First-principles data

Task: estimate the PBE0-D3(BJ)//ωB97X-D3(BJ) result for the pre-reaction complex of the gas-phase ligand exchange HfCl₄ + SiH₃N(CH₃)₂ → Hf(N(CH₃)₂)Cl₃ + SiH₃Cl (spin singlet) (remark: not checked against measurements).
Answer: relative enthalpy ΔH at 298 K (isolated reactants taken as zero) -71.7 kJ/mol